Calculations on ordered Sc0.8Ga0.2N (C2/m) with GGA-PBEsol yield a CBM effective mass of 0.29 m_e.

With mBJ, we obtain for MgZnAl4O8 (F-43m) a CBM effective mass of 0.43 m_e.